First-principles data

monoclinic (P21/c) ZrO2, clamped to the polar phase's (101) plane at -2% biaxial strain, in its own lowest orientation
functional: r2SCAN+rVV10
remark: the monoclinic phase is strongly distorted
d_mean(O), bond length: 2.125 Å